## W(110) whose terrace holds 3.5 Br atoms per nm², etch step *WBr4 + *Br → WBr5(g) (the W is an adatom, and takes Br from the terrace), 1.13 nm² cell
r²SCAN+rVV10 results
remark: a structure isn't fully relaxed; other bonds change too; the saddle may be that of another motion
interatomic W-Br distance in the activated complex (bond made by the reaction): 2.60 angstrom
length of the shortest of 3 scissile W-Br bonds in the transition-state geometry: 3.47 angstrom
W–Br separation at the saddle point (longest of 3 bonds broken in the reaction): 5.29 angstrom
lower limit of the imaginary vibrational frequency at the transition state: 10 1/cm